First-principles data

| Formula | Symmetry | Theory | Calculated largest energy gap near the Fermi level [eV] | Calculated ε(lowest unoccupied) − ε(highest occupied) [eV] |
|---|---|---|---|---|
| In4Al3As4Sb3 | Cm, no. 8 | HSE12 | 0.244 | 0.244 |